According to GGA-PBEsol, Ge2SiC(11-20) surface (space group R3m) (5.3 Å film) (remark: doubtful: it includes the strain energy of another functional's geometry) has a surface formation energy of 1.1 J m⁻². According to GGA-PBEsol, the (100) surface of BiAs (space group C2/m) (10.8 Å film) has a surface formation energy of 0.3 J m⁻². At the GGA-PBEsol level, Co2NiSi6(11-20) surface (space group P-3m1) (5.7 Å film) shows a surface formation energy of 1.9 J m⁻². According to r2SCAN meta-GGA, GeSi4C(010) surface (space group Imm2) (3.7 Å film) (remark: doubtful: it includes the strain energy of another functional's geometry) has a surface formation energy of 1.2 J m⁻². At the GGA-PBE level, CoNiSi4(110) surface (space group I41/amd) (7.6 Å film) shows a surface formation energy of 1.5 J m⁻². According to GGA-PBEsol, L12 TiNi3(111) surface (space group Pm-3m) (6.2 Å film) has a surface formation energy of 2.5 J m⁻². According to GGA-PBE, the (100) surface of Si3C2Ge (space group C2) (15.2 Å film) has a surface formation energy of 0.9 J m⁻². According to r2SCAN meta-GGA, TiNbRu4Al2(10-10) surface (space group R-3m) (5.0 Å film) (remark: doubtful: it includes the strain energy of another functional's geometry) has a surface formation energy of 3.0 J m⁻².